Simulation summary

According to HSE06 hybrid DFT, Na2InAlSe4 (No. 82) has a density of 3.661 g/cm³, a mean distance to the nearest neighbour of 2.543 Å, a lattice constant a of 6.635 Å, a lattice constant c of 10.38 Å and a mean distance from the Na site to its 4 nearest neighbours of 2.898 Å.
According to r2SCAN meta-GGA, SrGa4S7 (No. 15) has a density of 3.328 g/cm³, a mean distance to the nearest neighbour of 2.310 Å, a lattice constant a of 16.54 Å, a lattice constant b of 10.88 Å, a lattice constant c of 6.826 Å and a β of the conventional cell of 106.1 °.
According to HSE06 hybrid DFT, Cu2HgBr2I2 (No. 1) has a density of 5.526 g/cm³, a mean distance to the nearest neighbour of 2.561 Å, a lattice constant a of 6.008 Å, a lattice constant b of 6.130 Å, a lattice constant c of 7.317 Å and a mean distance from the Cu site to its 4 nearest neighbours of 2.562 Å.
At the r2SCAN meta-GGA level, Ag3AuTeSe (R3) shows a density of 8.371 g/cm³, a mean distance to the nearest neighbour of 2.635 Å, a mean distance from Se to its 7 nearest neighbours of 2.845 Å and a mean distance from Te to its 7 nearest neighbours of 2.872 Å.
When MgGa2O4 (spinel, Fd-3m) is measured, the density is 5.298 g/cm³ (X-ray density). At the HSE06 hybrid DFT level, magnesium gallate (No. 63) shows a density of 5.774 g/cm³, a mean distance to the nearest neighbour of 1.967 Å, a lattice constant a of 2.872 Å, a lattice constant b of 9.515 Å, a lattice constant c of 9.586 Å and a mean distance from Ga to its 6 nearest neighbours of 1.996 Å.
In the lab, Ni2B (tetragonal, I4/mcm) shows a density of 8.05 g/cm³ (theoretical density from lattice). At the r2SCAN meta-GGA level, Ni2B (P63/mmc) shows a density of 7.813 g/cm³, a mean distance to the nearest neighbour of 1.999 Å, a lattice constant a of 2.574 Å, a lattice constant c of 9.496 Å and a mean distance from the Ni site to its 3 nearest neighbours of 1.999 Å.
At the r2SCAN meta-GGA level, V4Pt (C2/m) shows a density of 9.802 g/cm³, a mean distance to the nearest neighbour of 2.493 Å, a lattice constant a of 12.13 Å, a lattice constant b of 4.251 Å, a lattice constant c of 2.637 Å and a β of the conventional cell of 96.52 °.
According to r2SCAN meta-GGA, BeMgCd2Te4 (No. 8) has a density of 5.071 g/cm³, a mean distance to the nearest neighbour of 2.641 Å, a lattice constant a of 14.79 Å, a lattice constant b of 4.431 Å, a lattice constant c of 7.784 Å and a β of the conventional cell of 99.41 °.
According to r2SCAN meta-GGA, Fe4AsP (No. 74) (remark: not the ground state) has a density of 7.371 g/cm³, a mean distance to the nearest neighbour of 2.306 Å, a lattice constant a of 5.156 Å, a lattice constant b of 5.167 Å, a lattice constant c of 11.14 Å and a mean distance from the P site to its 9 nearest neighbours of 2.428 Å.
At the HSE06 hybrid DFT level, Na2InGaSe4 (No. 121) shows a density of 3.945 g/cm³, a mean distance to the nearest neighbour of 2.555 Å, a lattice constant a of 5.761 Å, a lattice constant c of 13.86 Å and a mean distance from the Se site to its 4 nearest neighbours of 2.683 Å.
At the r2SCAN meta-GGA level, Ag2YBiTe4 (No. 10) shows a density of 7.203 g/cm³, a mean distance to the nearest neighbour of 3.059 Å, a lattice constant a of 7.449 Å, a lattice constant b of 4.408 Å, a lattice constant c of 7.643 Å and a β of the conventional cell of 109.8 °.
At the r2SCAN meta-GGA level, CoMn (No. 221) shows a density of 8.249 g/cm³, a mean distance to the nearest neighbour of 2.460 Å, a lattice constant a of 2.841 Å and a mean distance from the Co site to its 8 nearest neighbours of 2.460 Å.